{"compound": "amorphous oxide of Ga and Zn in the atomic ratio 2:1", "system": "Ga atom (bonded to 4 O; 3.53 Å from the defect) at an O vacancy holding one H (charge -1; as H on metal; the missing O was bonded to 3 Ga; nearest metals Ga at 1.5 Å, Ga at 2.0 Å, Zn at 2.7 Å, Ga at 2.8 Å and Zn at 3.4 Å)", "method": "HSE06 on r2SCAN geometries", "remark": "such values missed their lab check; a learned potential made the glass; metals trap two of the electrons", "quadrupole coupling C_Q of ⁷¹Ga [MHz]": 23.1}
{"compound": "amorphous oxide of Ga and Zn in the atomic ratio 1:1", "system": "Ga atom (with a share of the trapped electrons; neighbours O at 1.87, 1.90 and 1.92 Å; nearest metal Zn at 2.32 Å; 4.51 Å from the defect) at interstitial H (charge -1; as a hydroxyl; nearest metals Zn at 2.3 Å, Zn at 2.4 Å, Ga at 2.6 Å, Zn at 2.9 Å and Ga at 2.9 Å)", "method": "LAK on r2SCAN geometries", "remark": "such values missed their lab check; a learned potential made the glass; metals trap two of the electrons; includes a lasting rearrangement of the glass", "quadrupole coupling C_Q of ⁷¹Ga [MHz]": -26.4, "field-gradient asymmetry η": 0.48}
{"compound": "amorphous Ga-Zn oxide (Ga:Zn = 5:1)", "system": "Ga atom (with a share of the trapped electrons; neighbours O at 1.84, 1.89 and 1.93 Å; nearest metal Ga at 2.39 Å; 2.46 Å from the defect) at an O vacancy holding one H (charge -1; as H on metal; the missing O was bonded to 3 Ga; nearest metals Ga at 1.9 Å, Ga at 2.0 Å, Ga at 2.5 Å, Ga at 2.9 Å and Zn at 3.0 Å)", "method": "HSE06 on r2SCAN geometries", "remark": "such values missed their lab check; a learned potential made the glass; metals trap two of the electrons; includes a lasting rearrangement of the glass", "quadrupole coupling C_Q of ⁷¹Ga [MHz]": 19.5, "field-gradient asymmetry η": 0.60}
{"compound": "a-InGaZnO (In:Ga:Zn = 1:2:1)", "system": "Ga atom (bonded to 4 O; to 5 O without the defect; 3.20 Å from the defect) at interstitial H (charge -1; as a hydroxyl; nearest metals In at 2.6 Å, In at 2.6 Å, Ga at 2.7 Å, Ga at 2.8 Å and Ga at 3.0 Å)", "method": "r²SCAN", "remark": "such values missed their lab check; a learned potential made the glass; metals trap two of the electrons, and in HSE06 such forms are almost never as stable as charge +1; includes a lasting rearrangement of the glass", "quadrupole coupling C_Q of ⁷¹Ga [MHz]": 10.0, "field-gradient asymmetry η": 0.79}
{"compound": "amorphous In-Ga oxide (In:Ga = 1:2)", "system": "Ga atom (with a share of the trapped electrons; neighbours O at 1.87, 1.95 and 1.97 Å; nearest metal Ga at 2.42 Å; 1.6 Å from the defect) at an O vacancy (charge 0; the missing O was bonded to 3 Ga; nearest metals Ga at 1.4 Å, Ga at 1.6 Å, Ga at 2.3 Å, In at 3.2 Å and In at 3.7 Å)", "method": "r²SCAN", "remark": "such values missed their lab check; a learned potential made the glass; includes a lasting rearrangement of the glass", "quadrupole coupling C_Q of ⁷¹Ga [MHz]": -21.2, "field-gradient asymmetry η": 0.84}
{"compound": "a-InGaZnO (In:Ga:Zn = 1:3:2)", "system": "Ga atom (bonded to 5 O; 3.94 Å from the defect) at an O vacancy (charge +2; the missing O was bonded to 1 In and 2 Ga; nearest metals In at 2.2 Å, Ga at 2.4 Å, Ga at 2.8 Å, Ga at 2.9 Å and Zn at 3.0 Å)", "method": "HSE06 on r2SCAN geometries", "remark": "such values missed their lab check; a learned potential made the glass", "quadrupole coupling C_Q of ⁷¹Ga [MHz]": -17.4}
{"compound": "amorphous oxide of In and Ga in the atomic ratio 1:5", "system": "Ga atom (bonded to 4 O; to 5 O without the defect; 2.56 Å from the defect) at an O vacancy (charge +2; the missing O was bonded to 3 Ga; nearest metals Ga at 2.2 Å, Ga at 2.6 Å, Ga at 2.9 Å, Ga at 3.1 Å and Ga at 3.1 Å)", "method": "LAK on r2SCAN geometries", "remark": "such values missed their lab check; a learned potential made the glass", "quadrupole coupling C_Q of ⁷¹Ga [MHz]": -19.9}
{"compound": "a-InGaZnO (In:Ga:Zn = 3:2:1)", "system": "Ga atom (bonded to 4 O; 3.97 Å from the defect) at interstitial H (charge -1; as a hydroxyl; nearest metals Ga at 2.4 Å, In at 2.8 Å, In at 3.0 Å, In at 3.2 Å and Ga at 3.2 Å)", "method": "LAK on r2SCAN geometries", "remark": "such values missed their lab check; a learned potential made the glass; it may ionize in a larger cell; metals trap two of the electrons, and in HSE06 such forms are almost never as stable as charge +1; includes a lasting rearrangement of the glass", "quadrupole coupling C_Q of ⁷¹Ga [MHz]": 16.1}
{"compound": "amorphous oxide of In and Ga in the atomic ratio 2:1", "system": "Ga atom (bonded to 5 O at 1.85 to 2.03 Å), defect-free, quenched sample 6", "method": "HSE06 on r2SCAN geometries", "remark": "such values missed their lab check; a learned potential made the glass", "quadrupole coupling C_Q of ⁷¹Ga [MHz]": 10.3}
{"compound": "amorphous In-Ga-Zn oxide (In:Ga:Zn = 1:4:1)", "system": "Ga atom (bonded to 4 O; 3.53 Å from the defect) at an O vacancy holding one H (charge -1; as H on metal; the missing O was bonded to 1 In and 2 Ga; nearest metals Ga at 1.8 Å, Ga at 2.0 Å, In at 2.5 Å, Zn at 3.3 Å and Ga at 3.4 Å)", "method": "HSE06 on r2SCAN geometries", "remark": "such values missed their lab check; a learned potential made the glass; it may ionize in a larger cell; metals trap two of the electrons, and in HSE06 such forms are almost never as stable as charge +1", "quadrupole coupling C_Q of ⁷¹Ga [MHz]": -22.4}
{"compound": "amorphous Ga2O3", "system": "Ga atom (bonded to 5 O at 1.84 to 2.23 Å), defect-free, quenched sample 8", "method": "HSE06 on r2SCAN geometries", "remark": "such values missed their lab check; a learned potential made the glass", "quadrupole coupling C_Q of ⁷¹Ga [MHz]": 16.5}
{"compound": "a-InGaZnO (In:Ga:Zn = 1:3:6)", "system": "Ga atom (bonded to 4 O; 3.81 Å from the defect) at an O vacancy (charge +2; the missing O was bonded to 1 Ga and 3 Zn; nearest metals Zn at 2.0 Å, Zn at 2.0 Å, Ga at 2.2 Å, Zn at 2.8 Å and Ga at 3.0 Å)", "method": "r²SCAN", "remark": "such values missed their lab check; a learned potential made the glass; includes a lasting rearrangement of the glass", "quadrupole coupling C_Q of ⁷¹Ga [MHz]": 19.3, "field-gradient asymmetry η": 0.55}
{"compound": "amorphous oxide of Ga and Zn in the atomic ratio 1:5", "system": "Ga atom (bonded to 4 O; 2.86 Å from the defect) at interstitial H (charge -1; as H on metal; nearest metals Zn at 1.7 Å, Zn at 1.7 Å, Ga at 2.9 Å, Zn at 3.2 Å and Zn at 3.2 Å)", "method": "HSE06 on r2SCAN geometries", "remark": "such values missed their lab check; a learned potential made the glass; usually not the lowest form at this charge; the sign means little, as η is near 1", "quadrupole coupling C_Q of ⁷¹Ga [MHz]": 16.0}
{"compound": "a-InGaZnO (In:Ga:Zn = 2:3:1)", "system": "Ga atom (bonded to 5 O and 1 H; to 5 O without the defect; 1.80 Å from the defect) at an O vacancy with one H 4.2 Å away (charge -1; as H on metal; the missing O was bonded to 2 In and 2 Ga; the metals nearest to the vacant site are In at 1.6 Å, Zn at 1.8 Å, Ga at 1.9 Å, Ga at 3.1 Å and Ga at 3.6 Å)", "method": "LAK on r2SCAN geometries", "remark": "such values missed their lab check; a learned potential made the glass; it may ionize in a larger cell; metals trap two of the electrons, and in HSE06 such forms are almost never as stable as charge +1", "quadrupole coupling C_Q of ⁷¹Ga [MHz]": 15.8}
{"compound": "amorphous In-Ga-Zn oxide (In:Ga:Zn = 5:1:6)", "system": "Ga atom (bonded to 4 O; 3.86 Å from the defect) at interstitial H (charge +1; as a hydroxyl; nearest metals Zn at 2.4 Å, Ga at 2.5 Å, In at 2.7 Å, In at 2.7 Å and In at 3.0 Å)", "method": "r²SCAN", "remark": "such values missed their lab check; a learned potential made the glass; includes a lasting rearrangement of the glass", "quadrupole coupling C_Q of ⁷¹Ga [MHz]": 19.8, "field-gradient asymmetry η": 0.76}